DFT results

According to r²SCAN+rVV10, a Pt substitutional on Cu in ScNiCu (I4mm) (1 out of 9) has an electronic DOS in a window of about ±0.4 eV centered on the Fermi energy of 0.683 states/eV per atom.
According to PBEsol+DMFT, Mn8Si (I4/mmm) has a largest persistent d-electron local moment in the paramagnet of 0.563 μ_B, a largest instantaneous d-shell moment m_inst of 2.092 μ_B and a quasiparticle mass enhancement 1/Z of 1.717.
According to PBEsol, a Sb substitutional on Pb in Ag5Pb2O6 (P-31m) (1 out of 4) has an electronic DOS in a window of about ±0.4 eV centered on the Fermi energy of 0.097 states/eV per atom.
At the r²SCAN-L level, a neutral Hf monovacancy in MgHfTi2C (P4/mmm) (30 atoms per supercell, pure elements as reference) (remark: doubtful: it includes the strain energy of another functional's geometry) shows a ΔEf of 3.46 eV.